[r2SCAN+rVV10] amorphous C69B16Si15 at 2.917 g/cm³ (remark: a learned potential made the glass): Cahill-Pohl minimum thermal conductivity at 300 K = 1.8 W/(m K), Cahill-Pohl minimum thermal conductivity at high temperature = 3.8 W/(m K), longitudinal speed of sound = 12.5 km/s, transverse speed of sound = 7.46 km/s
[r2SCAN+rVV10] amorphous In2O3-WO3-MgO (24.8 mol% WO3 and 20.2 mol% MgO, balance In2O3) (remark: a learned potential made the glass): Cahill-Pohl minimum thermal conductivity at 300 K = 0.85 W/(m K), Cahill-Pohl minimum thermal conductivity at high temperature = 0.93 W/(m K), longitudinal speed of sound = 4.59 km/s, transverse speed of sound = 2.34 km/s
[r2SCAN+rVV10] amorphous Sn0.49Ga0.4In0.11O1.745 (remark: a learned potential made the glass): Cahill-Pohl minimum thermal conductivity at 300 K = 1.0 W/(m K), Cahill-Pohl minimum thermal conductivity at high temperature = 1.1 W/(m K), longitudinal speed of sound = 5.37 km/s, transverse speed of sound = 2.77 km/s
[r2SCAN+rVV10] amorphous Si0.61La0.39O1.31N0.33 (remark: a learned potential made the glass): Cahill-Pohl minimum thermal conductivity at 300 K = 0.91 W/(m K), Cahill-Pohl minimum thermal conductivity at high temperature = 1.0 W/(m K), longitudinal speed of sound = 5.14 km/s, transverse speed of sound = 2.72 km/s
[r2SCAN+rVV10] amorphous Ta2O5-Bi2O3 (29 mol% Bi2O3, balance Ta2O5) (remark: a learned potential made the glass): Cahill-Pohl minimum thermal conductivity at 300 K = 0.66 W/(m K), Cahill-Pohl minimum thermal conductivity at high temperature = 0.70 W/(m K), longitudinal speed of sound = 3.49 km/s, transverse speed of sound = 1.95 km/s
[r2SCAN+rVV10] amorphous Si0.66Zr0.19Mg0.15O1.02N0.55 (remark: a learned potential made the glass): Cahill-Pohl minimum thermal conductivity at 300 K = 1.3 W/(m K), Cahill-Pohl minimum thermal conductivity at high temperature = 1.6 W/(m K), longitudinal speed of sound = 6.97 km/s, transverse speed of sound = 3.94 km/s
[r2SCAN+rVV10] amorphous Al0.39Si0.31Hf0.21Zr0.09O0.72N0.72 (remark: a learned potential made the glass): Cahill-Pohl minimum thermal conductivity at 300 K = 1.2 W/(m K), Cahill-Pohl minimum thermal conductivity at high temperature = 1.5 W/(m K), longitudinal speed of sound = 6.72 km/s, transverse speed of sound = 3.67 km/s
[r2SCAN+rVV10] amorphous Te44As30Ge26 (remark: a learned potential made the glass; its conductivities tend to be high): Cahill-Pohl minimum thermal conductivity at 300 K = 0.29 W/(m K), Cahill-Pohl minimum thermal conductivity at high temperature = 0.29 W/(m K), longitudinal speed of sound = 2.44 km/s, transverse speed of sound = 1.36 km/s
[r2SCAN+rVV10] amorphous SiO2-Al2O3-TiO2-P2O5 (27.8 mol% TiO2, 22.2 mol% Al2O3 and 4.4 mol% P2O5, balance SiO2) (remark: a learned potential made the glass): Cahill-Pohl minimum thermal conductivity at 300 K = 1.1 W/(m K), Cahill-Pohl minimum thermal conductivity at high temperature = 1.3 W/(m K), longitudinal speed of sound = 5.90 km/s, transverse speed of sound = 3.48 km/s
[r2SCAN+rVV10] amorphous Si0.66Ca0.34O1.49N0.11 (remark: a learned potential made the glass): Cahill-Pohl minimum thermal conductivity at 300 K = 1.0 W/(m K), Cahill-Pohl minimum thermal conductivity at high temperature = 1.2 W/(m K), longitudinal speed of sound = 5.65 km/s, transverse speed of sound = 3.17 km/s
[r2SCAN+rVV10] amorphous Se58Sb42 (remark: a learned potential made the glass; its conductivities tend to be high): Cahill-Pohl minimum thermal conductivity at 300 K = 0.26 W/(m K), Cahill-Pohl minimum thermal conductivity at high temperature = 0.26 W/(m K), longitudinal speed of sound = 2.25 km/s, transverse speed of sound = 1.20 km/s
[r2SCAN+rVV10] amorphous Hf67Zr25Al8 oxide (remark: a learned potential made the glass): Cahill-Pohl minimum thermal conductivity at 300 K = 0.96 W/(m K), Cahill-Pohl minimum thermal conductivity at high temperature = 1.1 W/(m K), longitudinal speed of sound = 5.06 km/s, transverse speed of sound = 2.58 km/s
[r2SCAN+rVV10] amorphous Ta2O5/La2O3-doped ZrO2 (4.9 mol% Ta2O5 and 3.2 mol% La2O3) (remark: a learned potential made the glass): Cahill-Pohl minimum thermal conductivity at 300 K = 1.0 W/(m K), Cahill-Pohl minimum thermal conductivity at high temperature = 1.2 W/(m K), longitudinal speed of sound = 5.66 km/s, transverse speed of sound = 2.88 km/s
[r2SCAN+rVV10] amorphous In2O3-Ga2O3-SnO2-ZnO (28.3 mol% SnO2, 18.1 mol% Ga2O3 and 14.2 mol% ZnO, balance In2O3) (remark: a learned potential made the glass): Cahill-Pohl minimum thermal conductivity at 300 K = 0.93 W/(m K), Cahill-Pohl minimum thermal conductivity at high temperature = 1.0 W/(m K), longitudinal speed of sound = 5.05 km/s, transverse speed of sound = 2.55 km/s
[r2SCAN+rVV10] amorphous HfO2-TiO2-ZrO2-Y2O3 (29.2 mol% TiO2, 29.2 mol% ZrO2 and 8.1 mol% Y2O3, balance HfO2) (remark: a learned potential made the glass): Cahill-Pohl minimum thermal conductivity at 300 K = 1.0 W/(m K), Cahill-Pohl minimum thermal conductivity at high temperature = 1.2 W/(m K), longitudinal speed of sound = 5.46 km/s, transverse speed of sound = 2.86 km/s
[r2SCAN+rVV10] amorphous Al0.63Hf0.15Zr0.15Y0.07O0.82N0.55 (remark: a learned potential made the glass): Cahill-Pohl minimum thermal conductivity at 300 K = 1.2 W/(m K), Cahill-Pohl minimum thermal conductivity at high temperature = 1.4 W/(m K), longitudinal speed of sound = 6.42 km/s, transverse speed of sound = 3.47 km/s
[r2SCAN+rVV10] amorphous SiO2-ZrO2-GeO2 (21 mol% ZrO2 and 18 mol% GeO2, balance SiO2) (remark: a learned potential made the glass): Cahill-Pohl minimum thermal conductivity at 300 K = 0.90 W/(m K), Cahill-Pohl minimum thermal conductivity at high temperature = 0.99 W/(m K), longitudinal speed of sound = 4.77 km/s, transverse speed of sound = 2.86 km/s
[r2SCAN+rVV10] amorphous BaO-HfO2-Ta2O5 (30.5 mol% HfO2 and 13 mol% Ta2O5, balance BaO) (remark: a learned potential made the glass): Cahill-Pohl minimum thermal conductivity at 300 K = 0.58 W/(m K), Cahill-Pohl minimum thermal conductivity at high temperature = 0.61 W/(m K), longitudinal speed of sound = 3.62 km/s, transverse speed of sound = 1.84 km/s
[r2SCAN+rVV10] amorphous SnO2-In2O3-SiO2 (29.3 mol% SiO2 and 22 mol% In2O3, balance SnO2) (remark: a learned potential made the glass): Cahill-Pohl minimum thermal conductivity at 300 K = 0.92 W/(m K), Cahill-Pohl minimum thermal conductivity at high temperature = 1.0 W/(m K), longitudinal speed of sound = 4.97 km/s, transverse speed of sound = 2.57 km/s
[r2SCAN+rVV10] amorphous Se58As17Te13S12 (remark: a learned potential made the glass; its conductivities tend to be high): Cahill-Pohl minimum thermal conductivity at 300 K = 0.25 W/(m K), Cahill-Pohl minimum thermal conductivity at high temperature = 0.25 W/(m K), longitudinal speed of sound = 2.10 km/s, transverse speed of sound = 1.12 km/s
[r2SCAN+rVV10] amorphous Ge49Se22Te22Sb7 (remark: a learned potential made the glass; its conductivities tend to be high): Cahill-Pohl minimum thermal conductivity at 300 K = 0.35 W/(m K), Cahill-Pohl minimum thermal conductivity at high temperature = 0.36 W/(m K), longitudinal speed of sound = 2.82 km/s, transverse speed of sound = 1.57 km/s
[r2SCAN+rVV10] amorphous Si0.52H0.48 (2.115 g/cc) (remark: a learned potential made the glass): Cahill-Pohl minimum thermal conductivity at 300 K = 1.3 W/(m K), Cahill-Pohl minimum thermal conductivity at high temperature = 1.6 W/(m K), longitudinal speed of sound = 7.02 km/s, transverse speed of sound = 3.81 km/s
[r2SCAN+rVV10] amorphous Te40Si36Ge24 (remark: a learned potential made the glass; its conductivities tend to be high): Cahill-Pohl minimum thermal conductivity at 300 K = 0.40 W/(m K), Cahill-Pohl minimum thermal conductivity at high temperature = 0.42 W/(m K), longitudinal speed of sound = 3.27 km/s, transverse speed of sound = 1.87 km/s
[r2SCAN+rVV10] amorphous As25Ge7Sb6Te62 (remark: a learned potential made the glass; its conductivities tend to be high): Cahill-Pohl minimum thermal conductivity at 300 K = 0.24 W/(m K), Cahill-Pohl minimum thermal conductivity at high temperature = 0.25 W/(m K), longitudinal speed of sound = 2.21 km/s, transverse speed of sound = 1.20 km/s
[r2SCAN+rVV10] amorphous ZnO-Ga2O3-SiO2-SnO2 (23.9 mol% SiO2, 17 mol% SnO2 and 13.6 mol% Ga2O3, balance ZnO) (remark: a learned potential made the glass): Cahill-Pohl minimum thermal conductivity at 300 K = 0.95 W/(m K), Cahill-Pohl minimum thermal conductivity at high temperature = 1.1 W/(m K), longitudinal speed of sound = 5.13 km/s, transverse speed of sound = 2.63 km/s
[r2SCAN+rVV10] amorphous Hf47Zr40Ti13 oxide (remark: a learned potential made the glass): Cahill-Pohl minimum thermal conductivity at 300 K = 1.0 W/(m K), Cahill-Pohl minimum thermal conductivity at high temperature = 1.2 W/(m K), longitudinal speed of sound = 5.36 km/s, transverse speed of sound = 2.79 km/s
[r2SCAN+rVV10] amorphous Ta2O5-Nb2O5-GeO2 (38.3 mol% Nb2O5 and 13.1 mol% GeO2, balance Ta2O5) (remark: a learned potential made the glass): Cahill-Pohl minimum thermal conductivity at 300 K = 0.75 W/(m K), Cahill-Pohl minimum thermal conductivity at high temperature = 0.80 W/(m K), longitudinal speed of sound = 4.04 km/s, transverse speed of sound = 2.30 km/s
[r2SCAN+rVV10] amorphous Y2O3-Al2O3-HfO2 (23 mol% HfO2 and 13.3 mol% Al2O3, balance Y2O3) (remark: a learned potential made the glass): Cahill-Pohl minimum thermal conductivity at 300 K = 0.99 W/(m K), Cahill-Pohl minimum thermal conductivity at high temperature = 1.1 W/(m K), longitudinal speed of sound = 5.56 km/s, transverse speed of sound = 2.94 km/s
[r2SCAN+rVV10] amorphous Ge29Sb19Si13Se39 (remark: a learned potential made the glass; its conductivities tend to be high): Cahill-Pohl minimum thermal conductivity at 300 K = 0.36 W/(m K), Cahill-Pohl minimum thermal conductivity at high temperature = 0.37 W/(m K), longitudinal speed of sound = 2.86 km/s, transverse speed of sound = 1.62 km/s
[r2SCAN+rVV10] amorphous Ta2O5-doped HfO2 (11.1 mol% Ta2O5) (remark: a learned potential made the glass): Cahill-Pohl minimum thermal conductivity at 300 K = 0.87 W/(m K), Cahill-Pohl minimum thermal conductivity at high temperature = 0.95 W/(m K), longitudinal speed of sound = 4.47 km/s, transverse speed of sound = 2.38 km/s
[r2SCAN+rVV10] amorphous Si0.11C0.52H0.37 (1.723 g/cc) (remark: a learned potential made the glass): Cahill-Pohl minimum thermal conductivity at 300 K = 1.5 W/(m K), Cahill-Pohl minimum thermal conductivity at high temperature = 2.0 W/(m K), longitudinal speed of sound = 7.47 km/s, transverse speed of sound = 4.32 km/s
[r2SCAN+rVV10] amorphous Ta2O5/BaO-doped TiO2 (10.5 mol% Ta2O5 and 7.7 mol% BaO) (remark: a learned potential made the glass): Cahill-Pohl minimum thermal conductivity at 300 K = 1.0 W/(m K), Cahill-Pohl minimum thermal conductivity at high temperature = 1.2 W/(m K), longitudinal speed of sound = 5.55 km/s, transverse speed of sound = 2.95 km/s